{"compound": "Si–O bond cleavage by H₃PO₄ in the low-k organosilicate cluster model Si(CH₃)F₂-OSiH₃ in aqueous solution", "system": "extra explicit waters: 3, etchant: 1 M, mechanism: associative", "method": "ωB97M-V/SMD//B3LYP-D4", "remark": "this method missed its lab check", "gas-phase electronic contribution to the activation free energy at 25 °C [kJ mol⁻¹]": -74.4, "continuum solvation correction ΔΔG_solv to the free-energy barrier at 25 °C [kJ mol⁻¹]": 76.2, "zero-point vibrational energy (ZPVE) contribution to the Gibbs energy of activation at 25 °C [kJ mol⁻¹]": 3.6, "thermal enthalpy contribution to the Gibbs free energy of activation at 25 °C [kJ mol⁻¹]": -5.9, "entropic barrier −TΔS‡ at 25 °C [kJ mol⁻¹]": 68.8}
{"compound": "erbium-doped HfO₂ in the polar Pca2_1 phase, Er on 6.25% of cation sites with compensating V_O on 1.56% of O sites", "system": "in-plane cell vectors of the polar phase's (111) plane scaled by 0% biaxial strain, own orientation of lowest energy, one special quasi-random Hf₃₀Er₂O₆₃ cell", "method": "r2SCAN+rVV10", "effective coordination number of Er": 6.4, "average first-shell bond length of Er [Å]": 2.245, "effective coordination number of Hf": 6.7, "average first-shell bond length of Hf [Å]": 2.129, "effective coordination number of O": 3.4, "average first-shell bond length of O [Å]": 2.133}
{"compound": "perovskite-phase BaZrO₃ with Zn occupying 1 of the Zr sites and La occupying 2 of the Ba sites in 8 formula units", "system": "stress-free P1 structure, lowest-energy arrangement identified", "method": "r2SCAN+rVV10", "remark": "not checked against measurements", "average bond length d_av of Ba [Å]": 2.889, "shortest Ba bond length [Å]": 2.637, "effective coordination number of Ba": 10.2, "maximum displacement of barium atoms from their ideal sites [Å]": 0.14, "average bond length d_av of La [Å]": 2.643, "shortest La bond length [Å]": 2.457}
{"compound": "amorphous indium-zinc oxide (1:2 In:Zn)", "system": "O atom (neighbours Zn at 1.92 Å (which has 4 O), Zn at 1.97 Å (4 O), Zn at 1.99 Å (4 O), In at 2.22 Å (6 O); 3.55 Å from the defect) at an O vacancy (charge 0; the missing O was bonded to 4 Zn; nearest metals Zn at 1.6 Å, Zn at 1.7 Å, Zn at 1.8 Å, Zn at 2.4 Å and Zn at 3.4 Å), broadening of 1 eV, energy axis shifted so the ZnO peak matches experiment", "method": "LAK with a full core hole on r2SCAN geometries", "remark": "such values missed their lab check; a learned potential made the glass", "E_onset (O K-edge, σ = 0.25 Mb) [eV]": 531.98, "center of mass of the O K-edge XAS spectrum between 528 and 548 eV [eV]": 538.47, "photon energy of the 1st of 3 absorption maxima at the oxygen K edge [eV]": 533.8, "absorption peak position E_peak at the O K edge (peak 2 of 3) [eV]": 535.9, "O K-edge absorption peak energy (3rd of 3 peaks) [eV]": 538.3}
{"compound": "Ta-doped HfS₂ (P3̅m1), 11.1% Ta_Hf, 1.7×10²¹ cm⁻³", "system": "bulk layered compound, periodic impurities in the neutral charge state, lattice vectors from r2SCAN+rVV10 before doping, SOC off", "method": "r2SCAN on r2SCAN+rVV10 geometries", "remark": "not checked against measurements", "height of the Fermi level above the conduction band bottom for rigid-band doping of the pure crystal to the same free-electron density [eV]": 0.186, "N(E_F) of the undoped host with rigid bands filled to the same electron concentration [per eV per cm³]": 1.6e+22}
{"compound": "Ti substituting for Sc at the coincidence interface of Al3Sc(111) with Ti-terminated TiN(111)", "system": "solute coverage 1 atom per 0.87 nm², 1:4 coincidence cell, 0° rotation, TiN strained -3.4% and -3.4%", "method": "r2SCAN", "remark": "not checked against measurements; an idealized interface, with no sites tried inside the TiN", "minimum segregation energy over all sites, relative to a substitutional site in bulk Al₃Sc (negative if bound) [eV]": -0.30}
{"compound": "amorphous SiO₂ surface bearing 4.1 OH per square nanometre", "system": "etch step (*O)3Si(OH) + HF(g) + NH3(g) → (*O)2SiF(OH) + *OH + NH3(g) (HF breaking the Si-O back bond, with NH3 as the proton's relay), starting geometry around one Si atom: Si-O bonds of 1.59, 1.61, 1.64 and 1.65 Å, in a cell of 1.45 nm²", "method": "rev-vdW-DF2//r2SCAN+rVV10", "remark": "not checked against measurements; a proton is already shared or passed in the adsorbed state; one patch of a glass that a learned potential made; one site of one small amorphous model; the surface is metastable, as it has a lower form", "co-adsorption energy of both molecules before reaction (negative if bound) [eV]": -1.81}
{"compound": "wurtzite Al₀.₆₇Sc₀.₃₃N(0001) film sandwiched between two Pt(111) electrodes under short-circuit boundary conditions", "system": "t = 8 cation planes, chain-ordered alloy with zigzag chains of the less abundant cation, fcc Pt lattice-matched to the film by strain, abrupt single-domain model, top interface with a complete Ga layer in place of the film's outermost cations, P away from the top interface", "method": "LDA on r2SCAN+rVV10 geometries", "remark": "not checked against measurements", "ΔΦ_Bn (top interface, vs. stoichiometric interface) [eV]": -0.22}
{"compound": "Ag at the Σ9 (114)[1-10] symmetric tilt grain boundary in fcc Rh", "system": "one solute atom per 1.23 nm²", "method": "PBEsol", "remark": "the same calculation in r2SCAN missed its lab check", "segregation energy at the preferred site with respect to the substitutional position in bulk Rh (negative = exothermic) [eV]": -0.75}
{"compound": "o-hafnium(IV) oxide", "space_group": "Pca2₁, #29", "system": "defect pair of substitutional Sc on the Hf site and substitutional Si on the Hf site, charge -2, spin 1/2, about C1 symmetry, nucleus: Sc with 7 O at 2.13 to 2.35 Å, part of the defect, 3.25 Å from the atom with the most spin", "method": "HSE06", "remark": "transition-metal guests' couplings missed their lab check; the electron may be partly the host's own", "a_iso(⁴⁵Sc) [MHz]": 6.28, "anisotropic hyperfine constant b of ⁴⁵Sc (A∥ = a + 2b) [MHz]": 1.23}
{"compound": "silicon-rich a-SiN:H ([H] = 13 at.%, cell composition Si₅₂N₅₆H₁₆)", "system": "one He atom, min.-energy site, 1 cell, d(center–nearest atom) = 2.74 Å in pristine glass, min. contact d(He···H) = 2.75 Å", "method": "PBE0-D3(BJ) on r2SCAN+rVV10 geometries", "remark": "not checked against measurements; the glass is a bond-switching model", "incorporation energy relative to the isolated gas species (negative if bound) [eV]": -0.05}
{"compound": "interstitial-type O defect near the boundary of non-crystalline HfO₂ on non-crystalline InGaZn₄O₇", "system": "layer: amorphous HfO₂, distance from interface 1: 2.4 Å, bonded atoms: 3 Hf + 1 O (charge +2), 4 Hf (charge -2)", "method": "HSE06", "remark": "one site in one model; the defect moves or rebonds away from this site", "net magnetic moment (spin only) in charge state +2 [μB]": 0.00, "d(O–O), shortest bond of the O atom, q = +2 [Å]": 1.443, "partial charge of the oxygen atom from intrinsic atomic orbitals, charge state +2 [e]": -0.39}
{"compound": "Au (gold)", "system": "migration of the Mo_Au–v_Au pair, path: the lowest for long-range travel", "method": "RPBE", "remark": "the same calculation in PBEsol missed its lab check", "migration volume ΔV_m = ∂E_m/∂P [Å^3]": 4.7, "dE_m/dε for in-plane biaxial strain, (111) plane (ε > 0 in tension, min. over orientations) [meV/%]": -29, "rate of change of the diffusion barrier with equibiaxial tensile strain in the (111) plane, highest value over orientations [meV/%]": -12, "minimum strain derivative of the migration barrier over orientations, uniaxial stress along [100] (tensile strain positive) [meV/%]": -59, "max. dE_m/dε over orientations (uniaxial stress ∥ [100], tensile ε > 0) [meV/%]": 25}
{"compound": "Cl/CoSi₂(111) (Si-Co-Si trilayer termination) at 8.2 Cl nm⁻², from the clean surface", "system": "removal of one surface atom as CoCl3(g), A = 1.10 nm² per surface cell", "method": "rev-vdW-DF2//r2SCAN+rVV10", "remark": "not checked against measurements; an upper bound", "lowest removal energy found among the sites, with any ligands supplied by the surface [eV]": 7.06}
{"compound": "Si₀.₅Ge₀.₅(100)-(2×1):H (one H per dimer atom)", "system": "etch step (*Si)Si(OH)3 + H2O(g) → *SiH + Si(OH)4(g) (H2O breaking the last Si-Si back bond; once the site has reacted with 2 H2O), starting coordination of the Si site: 3 O at 1.63, 1.64, 1.64 Å + 1 Si at 2.35 Å, scissile bond 2.35 Å, A_cell = 1.22 nm²", "method": "RPBE//r2SCAN+rVV10", "remark": "not checked against measurements; may include the relief of strain in an etched pit; one random arrangement of the alloy", "ΔE (separated reactants → separated products) [eV]": -1.52, "energy of reaction from infinitely separated reactants to surface-bound products prior to desorption [eV]": -1.25, "desorption energy of the gas-phase product [eV]": -0.27}
{"compound": "interstitial-type O defect near the boundary of non-crystalline HfO₂ on non-crystalline InGaZnO₄", "system": "interface 2, 6.9 Å into a-InGaZnO₄, bonds to 1 In + 1 O + 1 Zn (q = 0) and to 1 Ga + 3 Zn (q = -2)", "method": "HSE06", "remark": "one site in one model; shallow levels aren't counted; includes a wider rearrangement of the stack; the defect moves or rebonds away from this site; its depth differs with its charge", "equilibrium trap charge state with E_F at E_v of a-InGaZnO₄ [e]": 0.00, "q(E_F = E_CBM), a-InGaZnO₄ [e]": -2}
{"compound": "polar orthorhombic (Pca21) HfO2 with Al on 12.5% of the cation sites and compensating vacancies on 3.12% of the O sites", "system": "clamped to the polar phase's (001) plane at 0% biaxial strain, in its own lowest orientation, one quasi-random Hf28Al4O62 cell", "method": "r2SCAN+rVV10", "mean net Bader charge of Al [e]": 2.59, "mean net Bader charge of Hf [e]": 2.72, "mean net Bader charge of O [e]": -1.40}
{"compound": "InP (indium monophosphide)", "system": "Sn interstitial, in the lowest-energy configuration along its migration path", "method": "HSE06", "remark": "a rival form or path lies close; the same calculation in r2SCAN missed its lab check", "algebraically smallest eigenvalue of P_ij, the elastic dipole tensor, in the 0 charge state (positive if the crystal expands) [eV]": 6.9, "second-largest principal component of the elastic dipole tensor for charge state 0 (positive if the defect expands the lattice) [eV]": 15.7, "maximum eigenvalue of the elastic dipole tensor P_ij for q = 0 (positive = expansive) [eV]": 23.2}
{"compound": "ZnCl₂(100) (δ polymorph)", "system": "reaction Zn(tfac)* + Cl* → Zn vacancy + ZnCl(tfac)(g) (tfac = trifluoroacetylacetonate) at a top Zn atom (originally bonded to 4 Cl), A = 1.82 nm² per surface cell", "method": "RPBE//r2SCAN+rVV10", "remark": "not checked against measurements", "desorption energy of the volatile etch product [eV]": 0.40}
{"compound": "diamond(100)-(2×1), with one H on each dimer atom, after replacing 7.9 H per nm² by F", "system": "A = 1.01 nm² per surface cell", "method": "r2SCAN+rVV10", "remark": "this method missed its lab check on level shifts", "shift of the vacuum level from the unmodified surface, relative to the potential deep in the slab [eV]": 2.34}
{"compound": "In₂O₃ glass", "system": "reaction In-O + NH3 → In-NH2 + H-O of one molecule with one In-O bond, attack at the In of one InO5 unit, on a typical 2.15 Å bond whose leaving O is shared by 4 In at 99°, 102° and 107° to it", "method": "rev-vdW-DF2 on r2SCAN+rVV10 geometries", "remark": "barely checked against measurements; a learned potential made the glass; other bonds change too; probably about 0.2 eV too low, to judge by coupled cluster on molecules; the search is unsure in glasses with a metal; includes the molecule's move from another atom, where it may react more easily; next to no barrier is left with zero-point energy; the attacked bond doesn't fully break", "barrier height from the molecule's lowest-energy configuration adjacent to the bond [eV]": 0.04}
{"compound": "the reaction Rh(C2H4)2* → Rh(C2H4)* + C2H4* on Al/Rh-terminated RhAl(110) precovered with 11.9 Al per nm²", "system": "1.01 nm² cell", "method": "RPBE//rev-vdW-DF2", "remark": "it binds differently on the clean surface", "ΔΔE_TS (covered − clean, each vs. gas phase) [eV]": -1.32}
{"compound": "heavily Ta-doped In₂O₃ (Ia-3) with 1.56% substitution on the In sublattice (4.8×10²⁰ cm⁻³)", "system": "charge-neutral periodic doping, site bonded to 6 oxygen atoms, cell fixed to the undoped r2SCAN lattice, dopant site symmetry 2, no spin-orbit interaction", "method": "r2SCAN", "remark": "not checked against measurements; another form is close in energy, and other methods may prefer it", "centroid of the Ta d resonance in the conduction band with respect to the VBM [eV]": 4.26, "E_min − E_VBM for the Ta d level in the conduction band [eV]": 3.89, "top of the Ta d states in the conduction band, measured from the valence band maximum [eV]": 4.98, "filling fraction of the Ta d band within the conduction band [%]": 0.0, "projection of the conduction-band Ta d level onto the Ta atom [%]": 46}
{"compound": "the second transition state in the aqueous cleavage of the Ta-O bond of TaO(OH)2-OTaO(OH)2 (a cluster model of Ta2O5) by F⁻", "system": "2 further explicit waters, etchant at 1 mol/L, a path on which the metal first binds the new group; at this point: Ta-O breaks", "method": "B3LYP-D4/C-PCM", "Ta–O(leaving group) distance [Å]": 3.074, "magnitude of the imaginary vibrational frequency [cm-1]": 68}
{"compound": "layered hexagonal GaN alloyed with Zn and Mo (37.5% and 12.5% of the cation sublattice, respectively), flat layers imposed", "system": "fully relaxed, single Ga₂₄Zn₁₈Mo₆N₄₈ SQS", "method": "r2SCAN+rVV10", "remark": "an electronic state is unsure", "effective coordination number of Ga": 3.7, "average first-shell bond length of Ga [Å]": 1.951, "effective coordination number of Zn": 3.6, "average first-shell bond length of Zn [Å]": 2.007, "effective coordination number of Mo": 3.7, "average first-shell bond length of Mo [Å]": 1.907}
{"compound": "single Al adatom on Al(111) with 25% of the surface-layer atoms replaced by Zr", "method": "RPBE", "remark": "the same calculation in r2SCAN+rVV10 missed its lab check on metal adatoms; the added element's arrangement is assumed", "energy of adsorption from the free atom (negative for stable adsorption) [eV]": -2.340}
{"compound": "a-Si₂N₂O (1.7 NH₂ nm⁻², 3.4 OH nm⁻², 3.4 NH nm⁻²)", "system": "etch step (*N)(*O)2SiF + HF(g) + NH3(g) → (*N)(*O)SiF2 + *OH + NH3(g) (HF breaking the Si-O back bond, with NH3 as the proton's relay), Si bound before reaction to one F (1.59 Å), two O (1.62 and 1.62 Å) and one N (1.70 Å), of which the 1.62 Å bond breaks, 1.18 nm² in-plane cell", "method": "HSE06-D3(BJ)//r2SCAN+rVV10", "remark": "not checked against measurements; a proton is already shared or passed in the adsorbed state; one patch of a glass that a learned potential made; one site of one small amorphous model; the surface is metastable, as it has a lower form", "co-adsorption energy of the two reactant molecules (negative if bound) [eV]": -1.62}
{"compound": "180° wall between polar domains on the (101̄0) plane of wurtzite CdSe", "system": "m-plane IDB*, -3% basal-plane biaxial strain", "method": "HSE06 on r2SCAN+rVV10 geometries", "remark": "not checked against measurements; the cell's two walls may interact; the functionals may have ended in unlike forms of the wall", "domain wall formation energy per unit area [mJ/m²]": 116.9}
{"compound": "MgO", "space_group": "Fm-3m", "system": "Os on Mg's site, net spin 3 μB at charge +3 and 2 μB at charge +2", "method": "HISS", "remark": "the carrier changes its orbital on the way; such barriers missed their lab check, and real ones can be far lower", "classical h⁺ capture barrier (CCD curve crossing, q_initial = +2) [eV]": 0.09, "Marcus-theory energy barrier to hole capture, initial charge +2 [eV]": 0.09}
{"compound": "amorphous 5:1:3 indium-gallium-zinc oxide", "system": "O atom (bonded to 1 In and 3 Zn at 2.01 to 2.10 Å), pristine, quenched model 6", "method": "LAK on r2SCAN geometries", "remark": "such values missed their lab check; a learned potential made the glass", "¹⁷O quadrupole coupling constant (C_Q) [MHz]": 3.57}
{"compound": "the reaction Ni(CH2CHCH2)(Cp)* → Ni(Cp)* + CH2CHCH2* on Ni-terminated δ-Ni2Si(100) (axes b < a < c) precovered with 22.9 Ni per nm²", "system": "1.05 nm² cell", "method": "rev-vdW-DF2", "remark": "this method missed its lab check on clean surfaces' barriers; the barrier may be too high, as the path starts above the reactants' lowest state; the program warned about an electronic state; no saddle was found on the path", "energy of the highest point on the proposed path relative to the gas-phase reactant [eV]": -3.68}
{"compound": "Mg substituting for Si at the (113) twin boundary in C54 TiSi2", "system": "substituting for Si 0.5 Å from the boundary plane, one solute atom per 0.72 nm², with a the shortest axis and c the longest", "method": "r2SCAN", "remark": "not checked against measurements", "ΔE_seg from a substitutional site in bulk TiSi₂ (negative = attractive) [eV]": -0.62}